{"compound": "indium selenide bromide", "space_group": "Pmmn", "method": "r2SCAN+rVV10", "net spin moment [μ_B/atom]": 0.00}